Be5Zn7P8 (space group P-4m2)
functional: r²SCAN
ε_misfit on Si(001) (best match with symmetry retained): 0.4 %
minimum coincidence cell area A_min on Si(001) (misfit ≤ 2%): 59 Å²
misfit strain for the best simple symmetry-preserving match to Si(001): 0.4 %
in-plane strain for the best simple epitaxial match to the silicon (001) substrate: 0.4 %

P63/mmc Ti(10-10) on Fm-3m LiI(100)
functional: r2SCAN+rVV10
shortest interatomic distance across the interface: 2.88 Å
interfacial dipole shift: 1.32 eV

BaCuAlSi2S7 (space group P3_1)
functional: r²SCAN
mean atomic volume: 22 A^3/atom

CsBeP (space group P6_3/mmc)
functional: r²SCAN
ε_misfit on Si(111) (best match with symmetry retained): 1.8 %
minimum coincidence cell area A_min on Si(111) (misfit ≤ 2%): 13 Å²
misfit strain for the best simple symmetry-preserving match to Si(111): 1.8 %
in-plane strain for the best simple epitaxial match to the silicon (111) substrate: 1.8 %

interface of In0.4375Ga0.5625As0.9375Sb0.0625 with In0.25Al0.75As0.5Sb0.5 (substrate: InP(001))
functional: HSE06+SOC
conduction-band offset (In0.25Al0.75As0.5Sb0.5 minus In0.4375Ga0.5625As0.9375Sb0.0625): 0.962 eV
valence-band offset (In0.4375Ga0.5625As0.9375Sb0.0625 minus In0.25Al0.75As0.5Sb0.5): -0.0567 eV
calculated band gap E_g of In0.4375Ga0.5625As0.9375Sb0.0625: 0.539 eV
calculated band gap E_g of In0.25Al0.75As0.5Sb0.5: 1.44 eV

Pnma CaTiO3(001) on Pbam Bi2Al4O9(010)
functional: r2SCAN+rVV10 with HSE06 band edges
valence-band offset (CaTiO3 minus Bi2Al4O9): -0.206 eV
conduction-band offset (CaTiO3 minus Bi2Al4O9): -0.139 eV

In0.5625Ga0.4375As/In0.25Al0.75As0.8125Sb0.1875 on InP(001)
functional: HSE06+SOC
conduction-band offset (In0.25Al0.75As0.8125Sb0.1875 minus In0.5625Ga0.4375As): 0.877 eV
valence-band offset (In0.5625Ga0.4375As minus In0.25Al0.75As0.8125Sb0.1875): 0.173 eV
calculated band gap E_g of In0.5625Ga0.4375As: 0.601 eV
calculated band gap E_g of In0.25Al0.75As0.8125Sb0.1875: 1.65 eV

W(110) on N-ended ε-Fe2N-type Ta2N(−12−11)
functional: r2SCAN+rVV10
separation work: 4.46 J m⁻²
metal–substrate work of adhesion W_a (not exceeding 2σ_metal): 4.46 J m⁻²
wetting angle θ: 81.9 degrees
interfacial distance: 1.34 Å

SiO2(101) [P4_12_12] on GaS(0001)
functional: r2SCAN+rVV10
ideal work of separation (W_sep): 0.502 J m⁻²
shortest interatomic distance across the interface: 1.90 Å
interfacial dipole shift: 1.37 eV

interface of β-Al0.25In0.25Ga1.5O3 with β-Ga0.5Al1.5O3 (substrate: β-Al1.5In0.25Ga0.25O3(010))
functional: a dielectric-dependent hybrid+SOC
remark: this method failed a lab check: barrier for holes
valence-band offset (β-Al0.25In0.25Ga1.5O3 minus β-Ga0.5Al1.5O3): 0.188 eV

Ir3Al deposited on ZrO2
functional: r²SCAN
remark: a learned potential made the glass
vacuum work function of the electrode cleaved from the insulator: 4.67 eV
work of separation with slabs frozen at the interface geometry: 2.50 J m⁻²

PtTe2 on PdS2
functional: r2SCAN+rVV10 with HSE06 band edges
remark: this method failed a lab check: barrier for holes
valence-band offset (PdS2 minus PtTe2): -1.63 eV